Simulation summary

Within r2SCAN+rVV10, the etch step (*Si)2(*SiF)SiF → the surface without it + SiF2(g) (SiF2 leaving, with its neighbour's F) on silicon (100)-(2×1) with a single fluorine on each dimer atom (1.18 nm² surface cell) (remark: not checked against measurements) is found to have a reaction energy to the separated products, at the best site found of 4.92 eV. Within rev-vdW-DF2, cleavage of chlorine from surface-bound SiBrCl2, with SiBrCl and Cl both staying adsorbed, on TaSi2(10-12) terminated by silicon (remark: not checked against measurements) is found to have a ΔrE for separately adsorbed species of -0.18 eV. The reaction O-[C5H10F3Si]* + Ru(EtCp)2 → O-Ru(EtCp)* + [C5H10F3Si]EtCp (Ru(EtCp)2 = bis(ethylcyclopentadienyl)ruthenium) at a full inhibitor layer of (dimethylamino)dimethyl(3,3,3-trifluoropropyl)silane (bound by SiMe2(C2H4CF3)(NMe2) + H* → SiC5H10F3* + C2H7N; 0.7 per nm²) on methylated amorphous SiO2 (a model of SiOCH), with 2.8 Si-CH3 and 1.4 OH per nm² (1.45 nm² cell) was studied in rev-vdW-DF2//r2SCAN+rVV10 (remark: not checked against measurements; one patch of a glass that a learned potential made; the slab may have a lower form), where its ΔE_rxn (separated reactants → adsorbed products) equals 2.35 eV and its reaction energy including product desorption, relative to the separated reactants equals 3.47 eV. the dissociation of adsorbed CCHCHCHCCH2CH2CO into adsorbed CCHCHCHCCHCH2CO and H on Rh(111) was studied in rev-vdW-DF2 (remark: not checked against measurements), where its ΔrE for separately adsorbed species equals -0.09 eV. Within r2SCAN+rVV10, the reaction O-H* + MoCl5 → O-MoCl4* + HCl at a full inhibitor layer of hexanethiol (bound by HexSH + OH* → C6H13S* + H2O; 4.5 per nm²) on amorphous Al2O3 with 7.2 OH per nm² (1.11 nm² cell) (remark: not checked against measurements; one patch of a glass that a learned potential made; the slab has a lower form) is found to have a reaction energy including product desorption, relative to the separated reactants of 0.36 eV. Within optB88-vdW//rev-vdW-DF2, the reaction Al(C2H5)I2* → AlI2* + C2H5* on Al-terminated γ-TiAl(110) (remark: this method puts whole depositions too far uphill) is found to have a ΔrE for separately adsorbed species of 0.15 eV. Within rev-vdW-DF2 on r2SCAN+rVV10 geometries, the reaction Si-N + H2O → Si-OH + H-N of one molecule with one Si-N bond in a-SiOCN containing 11 at.% H (Si40O40N18C10H14 cell) (attack at Si bearing 2 O and 2 N, one 1.72 Å bond chosen as representative, leaving N attached to 3 Si with its other bonds 122° and 127° from it) (remark: the same calculation in r2SCAN+rVV10 missed its lab check on reaction energies; the glass is a bond-switching model; the attacked bond doesn't fully break) is found to have an energy of reaction from the separated gas molecule and glass, negative when energetically favored of 0.97 eV. The reaction O-H* + Ru(dmbd)(CO)3 → O-Ru(CO)3(dmbd·H)* (Ru(dmbd)(CO)3 = tricarbonyl(2,3-dimethylbutadiene)ruthenium) on a-Ta2O5 slab with 4.7 surface OH per nm² (1.27 nm² supercell) was studied in optB88-vdW//r2SCAN+rVV10 (remark: not checked against measurements; one patch of a glass that a learned potential made; the slab has a lower form), where its annealed-surface reaction energy, separated reactants to adsorbed products equals -1.33 eV. Within optB88-vdW//r2SCAN+rVV10, the reaction N-H* + AlCl3 → N-AlCl2* + HCl on non-crystalline Si3N4 with 4.3 surface NH2 and 4.3 surface NH per square nanometer (1.16 nm² supercell) (remark: not checked against measurements; its edge-sharing tetrahedra may be unusually reactive; one patch of a glass that a learned potential made; the adsorbed by-product has given its proton to another atom; the slab has a lower form) is found to have a ΔE_rxn (separated reactants → adsorbed products) of -1.91 eV and a desorption energy E_des of the gas-phase product of 0.94 eV. Within rev-vdW-DF2//r2SCAN+rVV10, the reaction O-H* + O-SiH(NMe2)2* → (O)2SiH(NMe2)* + HNMe2 (later ligand exchange; following O-H* + SiH(NMe2)3 → O-SiH(NMe2)2* + HNMe2; the grafted Si is bonded to one O of the surface) on amorphous InGaZnO4 with an areal OH density of 6.9 groups/nm² (1.16 nm² surface cell) (remark: not checked against measurements; one patch of a glass that a learned potential made) is found to have a reaction energy to the separated products at the best site found of 0.21 eV. the reaction Ta((CH3)3CNH)(NH)* + H* → Ta(NH)* + (CH3)3CNH2* on N-terminated ε-TaN(10-11) was studied in r2SCAN+rVV10//rev-vdW-DF2 (remark: this method puts whole depositions too far uphill), where its ΔrE for separately adsorbed species equals 1.18 eV. the reaction NbCp(CO)3* → Nb(CO)3* + (Cp)* on Si-terminated NbSi2(10-12) was studied in optB88-vdW//rev-vdW-DF2 (remark: this method puts whole depositions too far uphill; the surface itself rearranges), where its ΔrE for separately adsorbed species equals 0.53 eV. Within r2SCAN+rVV10//rev-vdW-DF2, EtCp–SiI3 bond scission in adsorbed cyclo[C(CH2CH3)(SiI3)CHCHCHCH] on Ni/Si-terminated NiSi(111) (both fragments adsorbed) (remark: not checked against measurements) is found to have a ΔrE for separately adsorbed species of -1.79 eV. The ligand transfer F* + Si(CH3)4 → CH3* + SiF(CH3)3, which hands CH3 to a top Al atom (originally bonded to 4 F and 2 O) on a-AlOF (1.39 nm² surface cell) was studied in rev-vdW-DF2//r2SCAN+rVV10 (remark: not checked against measurements; one site of one small amorphous model; the ligand ends on another atom; the starting site has a lower form), where its reaction energy at infinite separation of both reactants and products equals 0.60 eV and its desorption energy of the product molecule equals 0.04 eV. Al(N(CH3)2)Cl2(ad) dissociation to Al(N(CH3)2)Cl(ad) + Cl(ad) over RuAl(100) (Al termination) was studied in RPBE//rev-vdW-DF2 (remark: this method puts whole depositions too far uphill), where its ΔrE for separately adsorbed species equals 0.33 eV. Within optB88-vdW//r2SCAN+rVV10, the reaction Ru(chd)(CO)3 → Ru(chd)(CO)2* + CO* (Ru(chd)(CO)3 = tricarbonyl(1,3-cyclohexadiene)ruthenium) at a full inhibitor layer of pyridine (bound by pyridine → pyridine*; 2.5 per nm²), less one molecule per cell, on bare Ru(0001) (1.57 nm² cell) (remark: not checked against measurements; other bonds change too) is found to have a ΔE_rxn (separated reactants → adsorbed products) of -3.78 eV.